{"formula": "M-phase (P21/c) Hf₀.₅Zr₀.₅O₂ (011) film with 8 layers of metal ions and vacuum on both sides", "case": "Hf and Zr ordered on alternate planes, bare slab biaxially strained by -3%", "xc": "r²SCAN+rVV10", "remark": "the same calculation in HSE06 missed its lab check; the k-mesh can miss a band edge", "ionisation energy (from the bulk band edge, face with the higher vacuum level) [eV]": 7.62, "ionisation energy (from the bulk band edge, face with the lower vacuum level) [eV]": 7.53}
{"formula": "a free-standing (-111) film of 5 cation layers cut from monoclinic (P21/c) HfO2", "case": "with 1 × (3 O replaced by 2 N) on each face per 44 Å² cell", "xc": "r²SCAN+rVV10", "remark": "the same calculation in HSE06 missed its lab check; the k-mesh can miss a band edge", "ionisation energy (from the bulk band edge, mean of both faces) [eV]": 6.93}